Computed values

| Compound | Space group | Functional | Formation energy [eV per atom] |
|---|---|---|---|
| HgZnSeSO<sub>8</sub> | Pm, No. 6 | SevenNet-l3i5 (machine-learned potential) | -0.93 |
| W<sub>4</sub>S<sub>3</sub>O<sub>5</sub> | Cm, No. 8 | r2SCAN+rVV10 | -1.62 |